crystal & case & method & Bader charge of the reacting Ru atom at the transition state [e] & Bader charge of the reacting C atom at the transition state [e] & Bader charge of the reacting H atom at the transition state [e] \\
\hline
clean (0001) surface of ruthenium & reaction ethanedithiol → C2H5S2* + H* (by C-H scission; ethanedithiol = 1,2-ethanedithiol), A = 1.01 nm² per cell & r²SCAN+rVV10 & 0.07 & -0.22 & 0.01 \\